r2SCAN-L predicts that AgAuCu in P3m1, trigonal has a density of states within about 0.2 eV of the Fermi level of 0.298 states/eV per atom.
HSE06 gives AsSiSrZn2 in I4mm, tetragonal a density of states within about 0.2 eV of the Fermi level of 0.343 states/eV per atom.
GFN1-xTB (tight binding) gives Si4Ge2SnC in Cm a volume of 21.0 Å³/atom.
TM gives Al3Nb2TaTi3W3 in Cmm2, orthorhombic a density of states within about 0.4 eV of the Fermi level of 0.570 states/eV per atom.
MGGAC predicts that Sc2Se2Te in R-3m, rhombohedral has a mean electron mass of 0.79 m_e.
CHGNet 0.3.0 (machine-learned potential) gives beta-nickel monoaluminide (under +1.5% shear between [110] and [001]) a lowest optical phonon at the zone centre (negative if imaginary) of 129.2 cm⁻¹.
HSE06+BSE predicts that BeSe4Zn3 in Pm, monoclinic has a refractive index at 589 nm with excitons of 2.790.
r²SCAN gives Ag7Cu in Fmmm a density of states within about 0.2 eV of the Fermi level of 0.262 states/eV per atom.
PET-OMat-S (machine-learned potential) gives ordered ZnSe0.5S0.5 in P-4m2, tetragonal (3:3 superlattice) a volume of 21.9 Å³/atom.
r²SCAN predicts that CdGeSe4Zn in I-4, tetragonal (ε_[100] = +2.4%, uniaxial) has a volume of 25.8 Å³/atom.
r2SCAN+rVV10 predicts that HfMnAu4 in C2/m (+1.5% shear strain between [010] and [100]) has a density of states within about 0.2 eV of the Fermi level of 0.313 states/eV per atom, a spin polarisation near the Fermi level of 23.19 %, a largest spin moment on one atom of 4.332 μB, an energy relative to the unstrained cell of 0.944 meV/atom and a shear stress of 1.148 GPa.
BEEF-vdW predicts that Al2As4BIn in Amm2, orthorhombic has a volume of 22.7 Å³/atom.